3R-NbSe2, S_Se (site 1 of 2), on 1 of 32 sublattice sites
functional: BEEF-vdW
remark: doubtful: the cells may differ in a second way, such as a distortion that only some of them made, so their differences needn't come from the stated change
DOS near E_F (about ±0.4 eV): 0.692 states/eV per atom

Co3Zn (space group P-6m2, no. 187)
functional: LDA
DOS near E_F (about ±0.4 eV): 1.109 states/eV per atom
DOS spin polarization near E_F: -7.81 %
largest local magnetic moment (spin contribution): 1.379 Bohr magnetons

HfFe6Ga6 (space group Immm, no. 71), neutral V_Fe (site 2 of 2), calculated in a cell of 26 atoms
functional: BEEF-vdW
DOS near E_F (about ±0.4 eV): 0.654 states/eV per atom
DOS spin polarization near E_F: -17.38 %
net spin magnetic moment per cell: 20.29 Bohr magnetons
largest local magnetic moment (spin contribution): 2.093 Bohr magnetons

Ga4AlN2As3 (space group R3m)
functional: r2SCAN+D3(BJ)
DOS near E_F (about ±0.4 eV): 0.061 states/eV per atom

SrRh6SiAs3 (space group P-6m2, no. 187)
functional: rev-vdW-DF2
DOS near E_F (about ±0.4 eV): 0.460 states/eV per atom

In3AlP4 (space group R-3m, no. 166), neutral H_i, calculated in a cell of 32 atoms
functional: MVS
DOS near E_F (about ±0.4 eV): 0.225 states/eV per atom

Pd10Au2In3Bi (space group Pmmm)
functional: r2SCAN
remark: doubtful
DOS near E_F (about ±0.4 eV): 0.306 states/eV per atom

CuPtCo2O4 (space group P2/m, no. 10)
functional: OFR2
DOS near E_F (about ±0.4 eV): 0.325 states/eV per atom